Compound  Symmetry  Case  Functional  Remark  Result
Pt3S4Te2  C2/m  -  rVV10  -  N(E) within ~0.4 eV of EF 0.272 states/eV per atom; Voigt–Reuss–Hill shear modulus 25.64 GPa; VRH-averaged elastic modulus E 64.57 GPa; Poisson's ratio (Hill) 0.259; polycrystalline longitudinal elastic wave velocity vl 3.129 km/s; transverse acoustic velocity vT in polycrystalline form 1.784 km/s
BiTeF  R-3m  -  PET-MAD-S 1.6 (machine-learned potential)  -  Voigt–Reuss–Hill shear modulus 16.81 GPa; VRH-averaged elastic modulus E 45.77 GPa; second-order elastic constant C11 84.30 GPa; second-order elastic constant C12 46.42 GPa; second-order elastic constant C13 29.96 GPa; second-order elastic constant C33 115.7 GPa
rhombohedral YScAsTe  R3m, #160  -  PET-OMat-S (machine-learned potential)  -  V/N 25.1 Å3/atom
CaAgInSi2  I-4m2  -  HISS  -  V/N 20.9 Å3/atom
orthorhombic Mo2Pd5Ir  Amm2, #38  -  PBEsol  -  V/N 14.5 Å3/atom
monoclinic Al3Tl2P3S3  Pm, #6  -  PBEsol  doubtful  static dielectric constant 13.5
orthorhombic FrK4Br5  Immm, #71  +3.6% uniaxial strain parallel to [010]  r²SCAN+D3(BJ)  without LO-TO splitting  highest Γ-point phonon frequency 147 cm-1
tetragonal ordered Hg0.2Zn0.8S  I-4, #82  (001) plane strained biaxially by +0.8%  r²SCAN0  -  theoretical energy gap 3.46 eV